Calculations on an interstitial H2O (molecular or as 2 OH) in a-In-Ga-Zn-O with In:Ga:Zn = 1:4:1 with DFT (r2SCAN) (remark: a learned potential made the glass; not checked against measurements, and a related check on crystals missed) yield a site-to-site standard deviation beside voids of the dissociated-minus-intact energy (two hydroxyls minus whole molecule) of 0.32 eV. With DFT (r2SCAN), we obtain for one incorporated water molecule, molecular or as an OH pair, in amorphous Ga-Zn-O with atomic ratio Ga:Zn = 2:1 (remark: a learned potential made the glass; not checked against measurements, and a related check on crystals missed) a site-to-site standard deviation beside voids of the dissociated-minus-intact energy (two hydroxyls minus whole molecule) of 0.34 eV. With DFT (r2SCAN), we obtain for one added water molecule (whole or as two hydroxyls) in amorphous Ga-Zn oxide (Ga:Zn = 1:2) (remark: a learned potential made the glass; not checked against measurements, and a related check on crystals missed) a site-to-site standard deviation beside voids of the dissociated-minus-intact energy (two hydroxyls minus whole molecule) of 0.24 eV.